DFT results

| Formula | Case | Functional | Remark | Result |
|---|---|---|---|---|
| amorphous SiO2 with 4.1 OH/nm² | tetrakis(dimethylamido)molybdenum adsorbed on a full inhibitor layer of bis(dimethylamino)dimethylsilane (bound by SiMe2(NMe2)2 + H* → SiC4H12N* + C2H7N; 2.1 per nm²), 1.45 nm² cell | transition-state theory on HSE06-D3(BJ)//r²SCAN+rVV10 | not checked against measurements; one patch of a glass that a learned potential made; the slab has a lower form; with estimated vibrations | log10 of the rate constant of molecular desorption in s⁻¹ (150 °C) 12.0 |
| bare TiN(100) | Mo(CO)6 adsorbed on a full inhibitor layer of aniline (bound by aniline → C6H6N* + ½ H2; 4.5 per nm²), 1.78 nm² cell | transition-state theory on optB88-vdW//r²SCAN+rVV10 | not checked against measurements; with estimated vibrations | log10 of the rate constant of molecular desorption in s⁻¹ (150 °C) 12.7 |
| hydrogen-passivated Si0.5Ge0.5(100)-(2×1) surface with a single H on every dimer atom | Si3H8 adsorbed, 1.22 nm² cell | transition-state theory on optB88-vdW//r²SCAN+rVV10 | not checked against measurements; one random arrangement of the alloy | log10 of the rate constant of molecular desorption in s⁻¹ (150 °C) 11.1; log10 of the rate constant of molecular desorption in s⁻¹ (250 °C) 12.3; log10 of the rate constant of molecular desorption in s⁻¹ (350 °C) 13.0 |
| clean (0001) facet of Ru | tetrakis(dimethylamido)hafnium adsorbed on a full inhibitor layer of CF3C2H4SH (bound by CF3C2H4SH → C3H4SF3* + ½ H2; 5.7 per nm²), 1.57 nm² cell | transition-state theory on optB88-vdW//r²SCAN+rVV10 | not checked against measurements; with estimated vibrations | log10 of the rate constant of molecular desorption in s⁻¹ (150 °C) 11.8 |
| clean (110) facet of W | tetrakis(ethylmethylamido)hafnium adsorbed on a full inhibitor layer of aniline (bound by aniline → C6H6N* + ½ H2; 2.7 per nm²), 1.48 nm² cell | transition-state theory on rev-vdW-DF2//r²SCAN+rVV10 | not checked against measurements; with estimated vibrations | log10 of the rate constant of molecular desorption in s⁻¹ (150 °C) 11.3 |
| bare Cu(111) | dicarbonyl(cyclopentadienyl)(ethyl)ruthenium adsorbed on a full inhibitor layer of butanethiol (bound by BuSH → C4H9S* + ½ H2; 6.1 per nm²), 1.48 nm² cell | transition-state theory on optB88-vdW//r²SCAN+rVV10 | not checked against measurements; with estimated vibrations | log10 of the rate constant of molecular desorption in s⁻¹ (150 °C) 12.8 |
| Si(100)-(2×1), with one H on each dimer atom | bis(tert-butylimido)bis(dimethylamido)molybdenum adsorbed, 2.36 nm² cell | transition-state theory on r²SCAN+rVV10 | not checked against measurements | log10 of the rate constant of molecular desorption in s⁻¹ (150 °C) 12.6 |
| amorphous WO3 with 4.1 OH per nm² (a model of tungsten's native oxide) | H2 adsorbed on a full inhibitor layer of trimethoxy(propyl)silane (bound by Si(nPr)(OMe)3 + H* → SiC5H13O2* + CH4O; 2.0 per nm²), 1.46 nm² cell | transition-state theory on rev-vdW-DF2//r²SCAN+rVV10 | r2SCAN+rVV10 missed its lab check on layers' densities and losses; one patch of a glass that a learned potential made | log10 of the rate constant of molecular desorption in s⁻¹ (250 °C) 12.9; log10 of the rate constant of molecular desorption in s⁻¹ (350 °C) 12.8; log10 of the rate constant of molecular desorption in s⁻¹ (450 °C) 12.8 |
| Mo(110) surface covered by half a monolayer of oxygen on triply coordinated sites in a (2×1) pattern | tricarbonyl(trimethylenemethane)ruthenium adsorbed on a full inhibitor layer of butanethiol (bound by BuSH → C4H9S* + ½ H2; 5.0 per nm²), 1.82 nm² cell | transition-state theory on r²SCAN+rVV10 | not checked against measurements; with estimated vibrations | log10 of the rate constant of molecular desorption in s⁻¹ (150 °C) 12.2 |
| β-Si3N4(0001) with 6.0 OH and 6.0 NH per nm², carrying the product of O-H* + Mo(NtBu)2(NMe2)2 → O-Mo(NtBu)2(NMe2)* + HNMe2 | H2 adsorbed, 1.50 nm² cell | transition-state theory on HSE06-D3(BJ)//r²SCAN+rVV10 | not checked against measurements; the precursor's own reaction is doubtful; the slab has a lower form | log10 of the rate constant of molecular desorption in s⁻¹ (150 °C) 12.1; log10 of the rate constant of molecular desorption in s⁻¹ (250 °C) 12.3; log10 of the rate constant of molecular desorption in s⁻¹ (350 °C) 12.3; log10 of the rate constant of molecular desorption in s⁻¹ (450 °C) 12.4 |
| wurtzite CoO(0001) with 5.7 bridging OH per nm² (a model of cobalt's native oxide), carrying the product of MoOF4 → MoOF3* + F* | H2 adsorbed, 1.40 nm² cell | transition-state theory on rev-vdW-DF2//r²SCAN+rVV10 | not checked against measurements; the precursor's own reaction is doubtful; this method nearly closes the oxide's gap | log10 of the rate constant of molecular desorption in s⁻¹ (150 °C) 12.9; log10 of the rate constant of molecular desorption in s⁻¹ (250 °C) 12.9; log10 of the rate constant of molecular desorption in s⁻¹ (350 °C) 12.9; log10 of the rate constant of molecular desorption in s⁻¹ (450 °C) 12.9 |
| amorphous TiO2 with 4.1 OH·nm⁻² following the surface reaction O-H* + Ru(cymene)(chd) → O-Ru(cymene)(chd·H)* | H2 adsorbed, 1.46 nm² cell | transition-state theory on rev-vdW-DF2//r²SCAN+rVV10 | not checked against measurements; one patch of a glass that a learned potential made | log10 of the rate constant of molecular desorption in s⁻¹ (350 °C) 13.1; log10 of the rate constant of molecular desorption in s⁻¹ (450 °C) 13.0 |
| amorphous HfO2 (6.7 OH per nm²) that has undergone O-H* + WF6 → O-WF5* + HF | H2 adsorbed, 1.19 nm² cell | transition-state theory on optB88-vdW//r²SCAN+rVV10 | not checked against measurements; one patch of a glass that a learned potential made; the precursor's own reaction is doubtful | log10 of the rate constant of molecular desorption in s⁻¹ (450 °C) 13.2 |
| amorphous Al2O3 carrying chemisorbed O-Mo(PhEt)(PhEt·H)* (from Mo(PhEt)2 + O-H*, H added to one PhEt), 7.2 OH per nm² | H2 adsorbed, 2.22 nm² cell | transition-state theory on optB88-vdW//r²SCAN+rVV10 | not checked against measurements; one patch of a glass that a learned potential made; the slab has a lower form | log10 of the rate constant of molecular desorption in s⁻¹ (150 °C) 12.6; log10 of the rate constant of molecular desorption in s⁻¹ (250 °C) 12.6; log10 of the rate constant of molecular desorption in s⁻¹ (350 °C) 12.5; log10 of the rate constant of molecular desorption in s⁻¹ (450 °C) 12.5 |
| amorphous Ta2O5 (4.7 OH per nm²) that has undergone O-H* + MoOCl4 → O-MoOCl3* + HCl | H2 adsorbed, 1.27 nm² cell | transition-state theory on rev-vdW-DF2//r²SCAN+rVV10 | not checked against measurements; one patch of a glass that a learned potential made; the precursor's own reaction is doubtful; the slab has a lower form | log10 of the rate constant of molecular desorption in s⁻¹ (250 °C) 13.0; log10 of the rate constant of molecular desorption in s⁻¹ (350 °C) 13.0; log10 of the rate constant of molecular desorption in s⁻¹ (450 °C) 13.0 |
| clean (111) facet of Pt | HfCl4 adsorbed on a full inhibitor layer of trimethoxy(propyl)silane (bound by Si(nPr)(OMe)3 → SiC6H15O3* + ½ H2; 1.8 per nm²), 1.67 nm² cell | transition-state theory on optB88-vdW//r²SCAN+rVV10 | not checked against measurements; with estimated vibrations | log10 of the rate constant of molecular desorption in s⁻¹ (150 °C) 1.6; log10 of the rate constant of molecular desorption in s⁻¹ (250 °C) 4.6; log10 of the rate constant of molecular desorption in s⁻¹ (350 °C) 6.6 |